DFT-PBEsol gives Ta segregant at the Σ11 (332)[11̄0] STGB in fcc Cu (areal solute density 1/1.20 nm⁻²) (remark: only its sign in r2SCAN was checked against measurements) a Rice-Wang change in the work of separation per solute atom (negative if embrittling) (solute at its most stable site on either fracture surface) of 0.25 eV. DFT-PBEsol gives As at the Σ17 (530)[001] symmetric tilt grain boundary in bcc Mo (one solute atom per 0.87 nm²) (remark: only its sign in r2SCAN was checked against measurements) a Rice-Wang change in the work of separation per solute atom (negative if embrittling) (solute at its most stable site on either fracture surface) of -2.29 eV. RPBE predicts that silicon substituted for ruthenium at the coincidence interface of RuAl(110) and oxygen-terminated alpha-quartz SiO₂(0001) (area per solute 1.26 nm², supercell with 10:6 surface cells, rotation angle 0°, in-plane strains in SiO₂ of 1.1% and -1%) (remark: the same calculation in r2SCAN missed its lab check; an idealized interface, with no sites tried inside the SiO2; the partner has distorted; the host has moments that may be an artifact; the interface was relaxed in a higher electronic state; the conductor would break within itself first; the fracture surfaces are metastable; the bare oxygen-rich face may have a lower form) has a Rice-Wang change in the work of separation per solute atom (negative if embrittling) (solute on the RuAl fracture surface) of 0.15 eV. RPBE gives Ru at the Σ3 (111)[1-10] symmetric tilt grain boundary in fcc Ir (one solute atom per 0.77 nm²) (remark: only its sign in r2SCAN was checked against measurements) a Rice-Wang change in the work of separation per solute atom (negative if embrittling) (solute at its most stable site on either fracture surface) of -0.05 eV. RPBE gives Ru segregated at the Σ9 (221)[11̄0] symmetric tilt grain boundary in fcc Rh (areal solute density 1/0.87 nm⁻²) (remark: only its sign in r2SCAN was checked against measurements) a Rice-Wang change in the work of separation per solute atom (negative if embrittling) (solute at its most stable site on either fracture surface) of -0.05 eV. DFT-PBEsol predicts that N at the Σ9 (114)[1-10] symmetric tilt grain boundary in bcc W (one solute atom per 0.85 nm²) (remark: only its sign in r2SCAN was checked against measurements) has a Rice-Wang change in the work of separation per solute atom (negative if embrittling) (solute at its most stable site on either fracture surface) of -1.24 eV. RPBE gives B at the coincidence interface of Cu(111) with Ta-terminated trigonal Ta2N(0001) (one solute atom per 0.72 nm², matched at 13:9 surface cells, rotated by 13.9°, Ta2N strained by -1.2% and -1.2%) (remark: the same calculation in r2SCAN missed its lab check; an idealized interface, with no sites tried inside the Ta2N; the conductor would break within itself first) a Rice-Wang change in the work of separation per solute atom (negative if embrittling) (solute on the Ta2N fracture surface) of -0.07 eV. DFT (r2SCAN) gives the Co-decorated coherent Ir(111)/Ru(0001) interface (1 solute per 0.77 nm², 1:1 surface unit cell match, twist angle 0°, Ru strain 0.5% and 0.5%) (remark: this method missed its lab check; an idealized interface, with no sites tried inside the Ru; the conductor would break within itself first) a Rice-Wang change in the work of separation per solute atom (negative if embrittling) (solute on the Ir fracture surface) of -0.33 eV and a change in the work of separation per area (solute on the Ir fracture surface) of -0.07 J/m². DFT (r2SCAN) predicts that Rh-site Mg at the [11̄0] symmetric tilt Σ3 (111) grain boundary in CsCl-type RhAl (areal solute density 1/0.61 nm⁻²) (remark: not checked against measurements; the fracture surfaces are metastable) has a Rice-Wang change in the work of separation per solute atom (negative if embrittling) (solute at its most stable site on either fracture surface) of -1.58 eV, a change in the work of separation per area (solute at its most stable site on either fracture surface) of -0.41 J/m² and a free-surface segregation energy from a substitutional site in bulk RhAl (negative if bound) (solute at its most stable site on either fracture surface) of -3.02 eV. RPBE gives Zn at the coincidence interface of Cu(111) with C-terminated 3C-SiC(-1-1-1) (one solute atom per 0.72 nm², matched at 13:9 surface cells, rotated by 13.9°, SiC strained by -1.4% and -1.4%) (remark: the same calculation in r2SCAN missed its lab check; an idealized interface, with no sites tried inside the SiC; includes a transfer of charge that parted faces wouldn't have) a Rice-Wang change in the work of separation per solute atom (negative if embrittling) (solute on the SiC fracture surface) of -0.50 eV. DFT-PBEsol predicts that ruthenium at the coincidence interface joining Ir(111) to bcc Ta(110) (1 solute per 0.77 nm², 6:5 surface unit cell match, twist angle 19.5°, Ta strain 0.8% and -1.3%) (remark: the same calculation in r2SCAN missed its lab check; an idealized interface, with no sites tried inside the Ta; the conductor would break within itself first) has a Rice-Wang change in the work of separation per solute atom (negative if embrittling) (solute on the Ir fracture surface) of -0.12 eV. RPBE gives the Co_Si substitutional defect at the (114) symmetric [11̄0]-tilt grain boundary in C11b MoSi₂ (areal solute density 1/0.81 nm⁻²) (remark: not checked against measurements; the fracture surfaces are metastable) a Rice-Wang change in the work of separation per solute atom (negative if embrittling) (solute at its most stable site on either fracture surface) of 1.42 eV.